First-principles data

Calculations on the reaction O-Al(iBu)2* + NH3 → O-Al(iBu)(NH2)* + isobutane (co-reactant's ligand exchange; following O-H* + Al(iBu)3 → O-Al(iBu)2* + isobutane; the grafted Al is bonded to one O and one OH of the surface) on SiO<sub>2</sub>(101) (α-cristobalite, 4.9 single silanols/nm²) (simulation box cross-sectional area: 1.63 nm2) with HSE06-D3(BJ)//r2SCAN+rVV10 (remark: not checked against measurements; includes a rearrangement of the surface) yield a reactant adsorption energy (negative if bound) of -1.19 eV.
Calculations on the etch step (*Si)SiF3 + Br(g) → *Si• + SiBrF3(g) (Br• breaking the last Si-Si back bond; once the site has reacted with 2 F2) on Si(111), with one F on each top Si atom (1.15 nm² cell) with HSE06-D3(BJ)//r2SCAN+rVV10 (remark: not checked against measurements; an adsorbed atom starts beneath the surface; without the halogen atom's spin-orbit coupling) yield an adsorption energy before reaction (negative if bound) of -0.13 eV, a ΔE<sub>rxn</sub> (separated reactants → separated products) of -2.15 eV and an E(adsorbed products) − E(separated reactants) of -2.55 eV.